Simulation summary

When CuHg2InTeS3 (space group P1) is calculated with PBEsol, the Hill shear modulus is 19.17 GPa, the E_VRH is 51.96 GPa, the VRH Poisson's ratio is 0.355, the longitudinal wave velocity of the polycrystalline aggregate is 3.575 km s⁻¹, the polycrystalline shear wave velocity is 1.694 km s⁻¹ and the Debye temperature from elastic wave velocities is 194.2 K.
When SrMgZn2 (space group R3m) is calculated with SevenNet-l3i5 (machine-learned potential), the Hill shear modulus is 13.71 GPa, the E_VRH is 35.76 GPa, the elastic constant C11 is 67.92 GPa, the elastic constant C12 is 31.26 GPa, the elastic constant C13 is 18.00 GPa and the elastic constant C33 is 31.27 GPa.
When Na2ScSbSe4 (space group P2/m) is calculated with MACE-MPA-0 (machine-learned potential), the Hill shear modulus is 22.37 GPa, the E_VRH is 56.20 GPa, the VRH Poisson's ratio is 0.256, the longitudinal wave velocity of the polycrystalline aggregate is 3.943 km s⁻¹, the polycrystalline shear wave velocity is 2.258 km s⁻¹ and the Debye temperature from elastic wave velocities is 255.4 K.
When Zn2Ga2O5 (space group R3m) is calculated with MACE-MPA-0+D3(BJ) (machine-learned potential), the Hill shear modulus is 47.55 GPa, the E_VRH is 130.1 GPa, the elastic constant C11 is 227.1 GPa, the elastic constant C12 is 158.9 GPa, the elastic constant C13 is 106.7 GPa and the elastic constant C33 is 277.4 GPa.
We ran PBEsol on CsRbLi4BiSb (space group Pmm2) and found that its Hill shear modulus is 10.10 GPa, its E_VRH is 25.10 GPa, its maximum zone-centre vibrational frequency of the computational cell is 386.7 cm^-1, its energy of mixing ΔE_mix (reference states: CsRbLi4Sb2 and CsRbLi4Bi2, both in space group Pmm2) is 0.275 meV atom⁻¹, its VRH Poisson's ratio is 0.242 and its longitudinal wave velocity of the polycrystalline aggregate is 2.757 km s⁻¹.
We ran MACE-MPA-0 (machine-learned potential) on CaMg2P2O8 (space group P-3) and found that its Hill shear modulus is 31.06 GPa, its E_VRH is 82.36 GPa, its elastic constant C11 is 128.7 GPa, its elastic constant C12 is 54.07 GPa, its elastic constant C13 is 55.46 GPa and its elastic constant C33 is 121.5 GPa.
When Ga4BSb5 (space group Imm2) is calculated with PBEsol, the Hill shear modulus is 35.55 GPa, the E_VRH is 88.45 GPa, the VRH Poisson's ratio is 0.244, the Vickers hardness (empirical model) is 5.368 GPa, the longitudinal wave velocity of the polycrystalline aggregate is 4.283 km s⁻¹ and the polycrystalline shear wave velocity is 2.493 km s⁻¹.
When Sc2N (space group P63mc) is calculated with PET-MAD-S 1.6 (machine-learned potential), the Hill shear modulus is 58.92 GPa, the E_VRH is 145.5 GPa, the elastic constant C11 is 222.6 GPa, the elastic constant C12 is 43.04 GPa, the elastic constant C13 is 20.50 GPa and the elastic constant C33 is 210.4 GPa.
We ran PET-OMAD-S+D3(BJ) (machine-learned potential) on SbOCl2Br (space group C2/m) and found that its Hill shear modulus is 16.07 GPa, its E_VRH is 39.40 GPa and its VRH Poisson's ratio is 0.226.
We ran PET-OMAD-S+D3(BJ) (machine-learned potential) on Ag2AlGaO4 (space group P-3m1) (superlattice with a 1 + 1 repeat) and found that its Hill shear modulus is 53.59 GPa, its E_VRH is 145.1 GPa, its maximum zone-centre vibrational frequency of the computational cell is 730.0 cm^-1 and its VRH Poisson's ratio is 0.354.
We ran MACE-MPA-0 (machine-learned potential) on Ti4AuAsC2 (space group P-6m2) and found that its Hill shear modulus is 55.09 GPa, its E_VRH is 146.4 GPa, its elastic constant C11 is 253.4 GPa, its elastic constant C12 is 110.5 GPa, its elastic constant C13 is 108.3 GPa and its elastic constant C33 is 159.1 GPa.
We ran Hartree-Fock on AgLiCdSiS4 (space group I-4) and found that its Hill shear modulus is 21.01 GPa, its E_VRH is 54.40 GPa, its elastic constant C11 is 70.78 GPa, its elastic constant C12 is 42.14 GPa and its elastic constant C13 is 31.09 GPa.
When CaGeF6 (space group Fm-3m) is calculated with LDA, the Hill shear modulus is 26.97 GPa, the E_VRH is 72.22 GPa, the elastic constant C11 is 198.0 GPa, the elastic constant C12 is 13.09 GPa and the elastic constant C44 is 7.79 GPa.
When α-MgSO4 (external pressure of 7.5 GPa) is calculated with r2SCAN, the Hill shear modulus is 71.69 GPa, the E_VRH is 178.3 GPa, the VRH Poisson's ratio is 0.244, the longitudinal wave velocity of the polycrystalline aggregate is 7.983 km s⁻¹ and the polycrystalline shear wave velocity is 4.648 km s⁻¹.
When TiSnSe2Te2 (space group C2/m) is calculated with PET-MAD-S 1.6 (machine-learned potential) (remark: doubtful: it relaxed to a cell whose proportions differ from the given one's by over 8%), the Hill shear modulus is 10.68 GPa, the E_VRH is 27.25 GPa, the VRH Poisson's ratio is 0.275, the longitudinal wave velocity of the polycrystalline aggregate is 2.507 km s⁻¹, the polycrystalline shear wave velocity is 1.396 km s⁻¹ and the Debye temperature from elastic wave velocities is 150.2 K.
We ran MACE-MPA-0 (machine-learned potential) on PtRhCu2 (space group Fm-3m) and found that its Hill shear modulus is 45.75 GPa, its E_VRH is 126.4 GPa, its elastic constant C11 is 187.8 GPa, its elastic constant C12 is 173.2 GPa, its elastic constant C44 is 119.6 GPa and its VRH Poisson's ratio is 0.382.
We ran SevenNet-0 (machine-learned potential) on ZrNb3C2N2 (space group P3m1) and found that its Hill shear modulus is 101.0 GPa, its E_VRH is 266.0 GPa, its elastic constant C11 is 361.3 GPa, its elastic constant C12 is 126.2 GPa, its elastic constant C13 is 172.2 GPa and its elastic constant C33 is 606.4 GPa.
When NaBaHgAs (space group F-43m) is calculated with PBEsol, the Hill shear modulus is 9.68 GPa, the E_VRH is 26.50 GPa, the elastic constant C11 is 56.79 GPa, the elastic constant C12 is 22.04 GPa and the elastic constant C44 is 6.41 GPa.
When CdGa4Sb4Se (space group R3m) is calculated with PET-OMAD-S (machine-learned potential), the Hill shear modulus is 23.80 GPa, the E_VRH is 61.29 GPa, the elastic constant C11 is 85.09 GPa, the elastic constant C12 is 32.12 GPa, the elastic constant C13 is 26.41 GPa and the elastic constant C33 is 92.90 GPa.
When K2TiTaO6 (space group Fm-3m) is calculated with SevenNet-l3i5 (machine-learned potential), the Hill shear modulus is 81.38 GPa, the E_VRH is 208.8 GPa, the elastic constant C11 is 297.2 GPa, the elastic constant C12 is 91.51 GPa, the elastic constant C44 is 69.54 GPa and the VRH Poisson's ratio is 0.283.
We ran PET-OMat-S (machine-learned potential) on KSnBr3 (space group R3c) and found that its Hill shear modulus is 5.03 GPa, its E_VRH is 11.55 GPa, its elastic constant C11 is 12.40 GPa, its elastic constant C12 is 5.89 GPa, its elastic constant C13 is 0.54 GPa and its elastic constant C33 is 11.42 GPa.
We ran GFN1-xTB (tight binding) on ordered InP0.6As0.4 (space group I-4m2) and found that its Hill shear modulus is 20.09 GPa, its E_VRH is 54.36 GPa, its elastic constant C11 is 93.93 GPa, its elastic constant C12 is 38.86 GPa, its elastic constant C13 is 52.09 GPa and its elastic constant C33 is 80.31 GPa.
When YSc2InN4 (space group Cmmm) is calculated with PBEsol, the Hill shear modulus is 119.0 GPa, the E_VRH is 295.7 GPa, the VRH Poisson's ratio is 0.242, the longitudinal wave velocity of the polycrystalline aggregate is 7.712 km s⁻¹ and the polycrystalline shear wave velocity is 4.496 km s⁻¹.
When CaZrO3 (Pnma) is measured, the Young's modulus is 180 GPa (ceramic). When CaZrO3 (space group R3c) is calculated with SevenNet-0+D3(BJ) (machine-learned potential), the Hill shear modulus is 67.03 GPa, the E_VRH is 174.4 GPa, the elastic constant C11 is 263.9 GPa, the elastic constant C12 is 123.0 GPa, the elastic constant C13 is 97.39 GPa and the elastic constant C33 is 182.3 GPa.